## 4H-SiC [P6_3mc, no. 186], lanthanum substitutional on silicon, 4H polytype, quasi-cubic (k) Si site, charge -1, no free-carrier scattering, 1e20 defects/cm³, averaged over directions
PBEsol (partly with r2SCAN force constants) + T-matrix and Boltzmann transport results
remark: the same calculation in r2SCAN missed its lab check on dopants that give free carriers; the defect's scattering is probably a little low; from a small supercell, whose images affect the defect strongly
lattice thermal conductivity at 300 K with defect scattering from force-constant changes only: 160 W m-1 K-1

## gas-phase dissociative electron attachment e⁻ + Au(CNMe) → Au⁻ + CNMe, CNMe: methyl isocyanide
B2GP-PLYP-D3(BJ)//ωB97X-D3(BJ) results
remark: not checked against measurements
thermodynamic energy threshold E_thr at 0 K: -1.12 eV

## second transition state in the aqueous cleavage of the Si-N bond of Si(NH2)2(OH)-NHSiH3 (a cluster model of silicon nitride) by HF2⁻ with NH4⁺, 3 further explicit waters, etchant at 1 mol/L, its parts already together, associative path; at this point: H transfer
ωB97M-V/SMD//B3LYP-D4 results
Wiberg bond index of the Si–N bond to the leaving group: 0.79
IAO atomic charge at the Si centre: 1.83 e
IAO charge on the leaving N: -1.18 e

## an O vacancy near the interface of SiO2 on GaN(1-100), 2.2 Å into the amorphous SiO2 from interface 2, at a site bonded to 2 Si
r2SCAN results
remark: one site in one model; the same calculation in HSE06 missed its lab check
Et − Ev (+2/0), GaN: 0.41 eV

## complex of YCl3 with atomic hydrogen that precedes the gas-phase abstraction yielding YCl2 and HCl, doublet
r2SCAN-D4//ωB97X-D3(BJ) results
remark: not checked against measurements
enthalpy change from the free reactants at 298 K: -32.1 kJ mol⁻¹

## isolated system of one neutral indium atom and one neutral rhenium atom, lowest electronic state found, positive if the Re end is positive
scalar-relativistic r2SCAN results
permanent dipole moment (PDM) at R = 0.4 Å: 0.38 D
permanent dipole moment (PDM) at R = 0.45 Å: 2.33 D
permanent dipole moment (PDM) at R = 0.5 Å: 1.38 D
permanent dipole moment (PDM) at R = 0.6 Å: 2.08 D
permanent dipole moment (PDM) at R = 0.7 Å: 4.27 D
permanent dipole moment (PDM) at R = 0.8 Å: 4.52 D

## amorphous In-Ga-Zn oxide (In:Ga:Zn = 5:1:3), O atom (bonded to 2 In and 1 Ga; 2.83 Å from the defect) at an O vacancy (charge +2; the missing O was bonded to 1 Ga and 2 Zn; nearest metals Zn at 2.4 Å, Zn at 2.5 Å, Ga at 2.7 Å, In at 2.9 Å and Ga at 3.4 Å)
r2SCAN results
remark: such values missed their lab check; a learned potential made the glass
electric quadrupole coupling constant C_Q of the O-17 nucleus: 5.44 MHz
quadrupolar asymmetry parameter ηQ: 0.47

## HBr on wurtzite-type ZnO(10-10) bearing 3.0 singly coordinated OH, 3.0 bridging OH and 3.0 molecular H2O per nm², coverage 0.75 per nm², reacted: split into Br (unbound) and H (on O), 1 Br-H bond opened
r2SCAN+rVV10 results
adsorbate Bader charge (all original atoms): -0.12 e
adsorption-induced vacuum level shift: 0.76 eV

## monoclinic (P21/c) HfO2 with Y on 6.25% of the cation sites and F on 3.12% of the anion sites, stress-free, one quasi-random Hf30Y2O62F2 cell
LDA results
remark: not checked against measurements
relative energy (polar Pca2_1 phase = 0): -40.9 meV per formula unit

## single Na adatom on free-standing monolayer h-BN with one B monovacancy under 6% biaxial tensile strain
HSE06+rVV10 on r2SCAN+rVV10 geometries results
remark: not checked against measurements; leaving the opening costs more
activation energy for penetration of the sheet from the site where it lands: 1.51 eV

## ZrO2 [P4_2/nmc, no. 137], cerium substitutional on zirconium
DD-RSH-CAM results
remark: the carriers may be the host's own; a charge may not be stable; not checked against measurements
upper limit of the stable charge-state range: 2 e

## gaseous In(PH3), name: (phosphine)indium
ωB97X-D3(BJ) results
stockholder (Hirshfeld) charge on In: -0.08 e
sum of Hirshfeld atomic charges over the phosphine ligand: 0.08 e
integrated spin density on the In atom (Hirshfeld partitioning): 0.84
phosphine ligand Hirshfeld spin population: 0.15

## single silicon atom adsorbed on the Si/Ti-terminated (130) facet of TiSi2 in the C49 structure, ideal cut, lowest-energy termination
RPBE results
remark: the same calculation in r2SCAN missed its lab check on pure metals' adatoms; uses lower magnetic states in which it wasn't relaxed; this ideal face wouldn't be stable in equilibrium
barrier height for migration along the [001] direction: 0.16 eV

## the gas-phase dissociative electron attachment e⁻ + NbO(OH)2 → NbO(OH) + OH⁻
B2GP-PLYP-D3(BJ)//ωB97X-D3(BJ) results
remark: not checked against measurements
thermodynamic energy threshold E_thr at 0 K: 3.64 eV

## reaction SiF3-OSiH3 + HO2⁻ (aq, Si-O cleavage, anion O-O bond kept, SiO2 cluster model), 3 further explicit waters, etchant at 1 mol/L, associative path
ωB97M-V/SMD//B3LYP-D4 results
remark: this method missed its lab check
electronic energy of the fourth transition state relative to the separated reactants (3 H transfers): -83.7 kJ/mol
IM4 adduct electronic energy relative to the sum of the isolated reactant energies: -102.6 kJ mol⁻¹
electronic energy ΔE of transition state 5 (Si–O scission) with respect to the free reactants: -96.3 kJ mol⁻¹
electronic energy of the product complex relative to the isolated reactants: -117.2 kJ mol⁻¹

## amorphous Ga-Zn oxide (Ga:Zn = 1:1), O atom (of a hydroxyl; neighbours Ga at 1.85 Å (which has 4 O), Zn at 2.03 Å (4 O), Zn at 2.47 Å (3 O); H at 0.977 Å; 0.98 Å from the defect) at interstitial H (charge -1; as a hydroxyl; nearest metals Ga at 2.5 Å, Ga at 2.5 Å, Zn at 2.5 Å, Zn at 2.6 Å and Zn at 2.8 Å)
HSE06 ΔSCF on r2SCAN geometries results
remark: a learned potential made the glass; metals trap two of the electrons, and in HSE06 such forms are almost never as stable as charge +1; without the cell's charged background, about 0.2 eV higher per unit of positive charge
O 1s BE shift vs. mean O BE of the defect-free film: 0.86 eV

## otherwise Cl-terminated Si(001)-(2×1), reaction Si3H8(g) → Si2H5* + SiH3* (dissociative adsorption) at the two atoms of one dimer (bare Si and bare Si), 2.36 nm² cell
r2SCAN+rVV10 results
change in the supercell dipole moment along the outward surface normal from the pre-reaction surface to the TS: 0.43 e Å
change in the cell's outward dipole (with the products adsorbed, from the surface before the step): 0.20 e Å

## the gas-phase dissociative electron attachment e⁻ + GaCl2Br → GaCl2⁻ + Br
PBE0-D3(BJ)//ωB97X-D3(BJ) results
remark: not checked against measurements
thermodynamic energy threshold E_thr at 0 K: 0.54 eV

## amorphous SiO2 surface with an OH density of 4.1 nm⁻², reaction O-H* + TiCl4 → O-TiCl3* + HCl at a full inhibitor layer of bis(dimethylamino)dimethylsilane (bound by SiMe2(NMe2)2 + H* → SiC4H12N* + C2H7N; 2.1 per nm²), less one molecule per cell,, 1.45 nm² cell
optB88-vdW//r2SCAN+rVV10 results
remark: not checked against measurements; a higher saddle may lie on the way; an unconfirmed saddle; one patch of a glass that a learned potential made; the reference layer relaxed to a lower form; the slab has a lower form
saddle-point energy relative to the isolated reactants: -0.03 eV
energy barrier with respect to the adsorbed state: 0.48 eV

## ZrSi2 [Cmcm, no. 63], oxygen in an interstitial position
r2SCAN + defect scattering theory results
remark: not checked against measurements
orientationally averaged specific residual resistivity (dilute limit): 30.3 μΩ cm per at.%
a-axis residual resistivity per atomic percent in the dilute limit: 22.5 μΩ cm per at.%
dρ_0,b/dc (c → 0): 53.8 μΩ cm per at.%
c-axis residual resistivity per atomic percent in the dilute limit: 14.5 μΩ cm per at.%

## HfO2:Te (Pca2₁, Te on 12.5% of cation sites), stress-free, one quasi-random Hf28Te4O64 cell, single domain, axis 1 the long one and 3 along the polarization as counted from fluorite
HSE06 results
remark: not checked against measurements
piezoelectric constant e31: -1.59 C/m2
piezoelectric constant e32: -0.95 C/m2
piezoelectric constant e15: -0.61 C/m2
piezoelectric constant e24: 0.58 C/m2

## TS2 for Zr–O cleavage in Zr(OH)3-OZr(OH)3 (ZrO2 cluster model) by F⁻ in water, 3 further explicit waters, etchant at 1 mol/L, a path on which the metal first binds the new group; at this point: Zr-O breaks
B3LYP-D4/C-PCM results
Zr–O(leaving group) distance: 3.326 Å
imag. freq. (abs. value): 86 cm^-1

## initially bare Cu(111), after adsorbing 13.7 O per nm², reaction 1/2 O2(g) → O(surface), 0.66 nm² cell
RPBE//r2SCAN+rVV10 results
remark: r2SCAN+rVV10 missed its lab check; a rebuilt layer, which a real surface needn't reach
mean energy change of the reaction on going from zero to this coverage: -0.98 eV
ΔEr averaged over the coverage interval starting at 9.1 nm⁻² and ending at this coverage: -0.68 eV

## clean Ru(0001), N atom (bonded to H and 2 Si) of intact adsorbed SiMe3(NHSiMe3), coverage 0.99 per nm²
r2SCAN on r2SCAN+rVV10 geometries results
remark: at best metastable, as a reacted form is lower
ground-state partial charge on N from Bader analysis: -1.97 e
Q_Bader of N (final state, incl. core-hole charge): -1.60 e
increase in the adsorbate's Bader electron population with the core hole (an overestimate of the charge transfer): 0.40

## a-InGaZnO4 cooled at a rate of 3 × 10¹² K/s, H atom (neighbours In at 1.85 Å (which has 5 O), In at 2.04 Å (5 O); nearest O at 2.44 and 2.69 Å) at an O vacancy holding one H (charge +1; as H on metal; the missing O was bonded to 3 In; nearest metals In at 1.9 Å, In at 2.2 Å, In at 2.3 Å, Ga at 2.9 Å and Ga at 3.5 Å)
LAK on r2SCAN geometries results
remark: such values missed their lab check, which had only other elements; a learned potential made the glass
²H C_Q: 0.061 MHz
quadrupolar asymmetry parameter ηQ: 0.22

## N interstitial in an amorphous HfO2 stack sandwiched between TiN(001) electrodes, with 5.2 more O atoms per nm², 1.2 Å from the electrode's outer plane at interface 1, 8.6×10¹³ per cm²
HSE06 results
remark: one site in one model; includes another atom's leaving its site
number of electrons transferred from the defect to the electrode (Bader): -1.31
nitrogen Bader charge: -0.95 e

## Al2Cu [I4/mcm, no. 140], pair of substitutional molybdenum (replacing aluminum) and interstitial oxygen atoms, θ phase structure, 96-site supercell, 3.68 Å apart, sharing 1 host neighbour, O beside 4 Al
PBEsol on rescaled r2SCAN geometries results
remark: not checked against measurements; the interaction reaches far, so further shells and periodic images may matter
Eb (positive if bound): 0.192 eV

## (01-12)-oriented InF3 surface, reaction InCl3* → In vacancy + InCl3(g) at a top In atom (originally bonded to 6 F), 1.17 nm² cell
rev-vdW-DF2//r2SCAN+rVV10 results
remark: not checked against measurements; a state may be metastable
ΔE_des of the etch product: 2.87 eV

## amorphous HfO2 with 6.7 OH per nm², reaction MoO2Cl2 → MoO2Cl* + Cl* at a full inhibitor layer of acetylacetone (enol) (bound by Hacac + OH* → C5H7O2* + H2O; 3.3 per nm²), less one molecule per cell,, 1.19 nm² cell
HSE06-D3(BJ)//r2SCAN+rVV10 results
remark: not checked against measurements; one patch of a glass that a learned potential made
reaction energy to the adsorbed products, relative to the separated reactants: -1.47 eV

## Si-O bond breaking by F⁻(aq) in SiO2 modeled as a Si(OH)3-OSiH3 cluster, 4 further explicit waters, etchant at 1 mol/L, associative path
ωB97M-V/C-PCM//B3LYP-D4 results
remark: this method missed its lab check
Gibbs energy of activation at 25 °C taken as the largest increase from the reactants or any preceding minimum: 51.7 kJ mol⁻¹
log10 of the per-bond transition state theory rate in s⁻¹ at 25 °C in 1 M etchant: 3.7

## HfO2 in the tetragonal P42/nmc phase with 3.12% gadolinium and 3.12% tantalum substitution on the cation sublattice, stress-free, one quasi-random Hf30GdTaO64 cell
LDA results
remark: not checked against measurements; 4f levels left out
calculated band-gap energy (counting any defect levels): 3.88 eV

## V_O with 2 N substituting for 2 adjacent O, near the amorphous HfO2/amorphous InGaZn4O7 interface, 0.2 Å into the amorphous HfO2 from interface 1
HSE06 results
remark: one site in one model; the defect moves or rebonds away from this site
total spin magnetization in charge state +4: 0.00 Bohr magnetons